Calculated properties

amorphous SiO2 with 4.1 OH per nm², reaction Mo(cht)(CO)3 → Mo(cht)(CO)2* + CO (Mo(cht)(CO)3 = tricarbonyl(cycloheptatriene)molybdenum) at a full inhibitor layer of bis(dimethylamino)dimethylsilane (bound by SiMe2(NMe2)2 + H* → SiC4H12N* + C2H7N; 2.1 per nm²), less one molecule per cell,, 1.45 nm² cell / rev-vdW-DF2//r2SCAN+rVV10 (remark: not checked against measurements; one patch of a glass that a learned potential made; the reference layer relaxed to a lower form; the separated products may be too high; the slab has a lower form) / ΔE<sub>r</sub> for non-interacting reactants going to non-interacting products 1.55 eV